Calculated properties

Crystal & Space group & System & Functional & On-site force constant of Si (softest direction) [eV/Å²] & On-site force constant of Si (intermediate direction) [eV/Å²] & On-site force constant of Si (stiffest direction) [eV/Å²] \\
\hline
α-Ga$_{2}$O$_{3}$ & - & silicon-on-gallium substitution (Si$_\text{Ga}$), charge +1 & r2SCAN meta-GGA & 22.3 & 25.5 & 25.5 \\
monoclinic HfO$_{2}$ & P2$_{1}$/c & silicon-on-hafnium substitution (Si$_\text{Hf}$), charge -2 & HSE06 hybrid DFT & 13.6 & 17.6 & 20.5 \\